compound & symmetry & case & theory & remark & result & expt. \\
\hline
VHf3N4 & P-6m2, no. 187 & - & LDA & - & electronic DOS in a window of about ±0.2 eV centered on the Fermi energy 0.496 states/eV per atom & - \\
TiNbAu & P4/nmm & - & r2SCAN & - & lowest zone-center optical phonon frequency (negative if imaginary) 83.47 cm⁻¹ & - \\
WTa2S2Se4 & Cm & - & r²SCAN+D3(BJ) & - & formation enthalpy -0.96 eV atom⁻¹ & - \\
r-BN & - & - & PBEsol on HSE06 bands+SOC & - & directionally averaged electron mobility at 300 K 257.8 cm2/V·s; μ_e in the basal plane at 300 K 304.3 cm2/V·s; μ_e,∥c (300 K) 164.8 cm2/V·s; average in-plane electron mobility at 300 K (strain plane) 304.3 cm2/V·s; electron drift mobility at 300 K, perpendicular to the strain plane 164.8 cm2/V·s; directionally averaged hole mobility at 300 K 142.4 cm2/V·s & BN (cubic, F-43m): electron mobility = 200 cm²/(V s) (300 K), hole mobility = 500 cm²/(V s) (300 K, p-type, acceptor concentration 5e18 cm-3); BN (zincblende, F-43m): electron mobility = 200 cm²/(V s) (n-type, highest achieved, donor density 6e16 cm-3) \\
perovskite InBiO3 & Pna2_1, no. 33 & +1.2% equibiaxial strain in (001) & DD-r²SCANH & - & calculated band gap E_g 4.74 eV & - \\
InAgSiSe4 & I-4, no. 82 & - & r²SCAN+D3(BJ) & - & cell volume per atom 25.3 A^3/atom & - \\
VDyO4 & I4_1/amd, no. 141 & - & SOGGA & - & formation enthalpy -2.97 eV atom⁻¹ & - \\
AlGaMn4 & Cmmm, no. 65 & - & HSE06 & without LO-TO splitting & ω_max(Γ) 371 cm⁻¹ & - \\
Al2In3P4Sb & R3m, no. 160 & - & PET-OMat-S (machine-learned potential) & - & bulk modulus 58 GPa & - \\
PtO & P4_2/mmc, no. 131 & - & PBEsol & without LO-TO splitting & ω_max(Γ) 640 cm⁻¹ & highest zone-centre phonon = 657 cm⁻¹ (B1g, highest of Raman-active modes only, Raman scattering) \\
ZnAs & Pbca, no. 61 & external pressure of 16 GPa & HSE06 & doubtful & calculated lowest direct band-gap energy E_dir 1.851 eV & - \\
WNb2Mo5 & I4/mmm & - & PET-OMAD-S (machine-learned potential) & - & cell volume per atom 15.8 A^3/atom & - \\
HgLaSi & P6_3/mmc, no. 194 & - & PBEsol & - & electronic DOS in a window of about ±0.2 eV centered on the Fermi energy 0.675 states/eV per atom; Hill-averaged shear modulus G_H 51.31 GPa; E_Hill 127.5 GPa; C11 171.9 GPa; C12 62.02 GPa; C13 48.58 GPa & - \\
NbSe2H & R3m, no. 160 & - & PET-MAD-S 1.6+D3(BJ) (machine-learned potential) & - & formation enthalpy -0.83 eV atom⁻¹ & - \\
MoGeO2 & C2/m, no. 12 & at the lattice parameters of MoSnO2 & rVV10 & - & average nearest-neighbour interatomic distance 2.205 angstrom; ⟨d⟩ from the Ge site to its 2 NNs 2.381 angstrom & - \\
Zn4STe3 & R3m, no. 160 & - & AM05 & - & calculated band gap E_g 0.50 eV & - \\